Computed values

| Formula | Space group | Method | Remark | Energy of mixing from ZnBi2O6 and CdBi2O6 in the Pmn21 structure [meV/atom] |
|---|---|---|---|---|
| monoclinic Bi₄CdZnO₁₂ | Pm | HSE03 | doubtful: it includes the strain energy of another functional's geometry | 6.783 |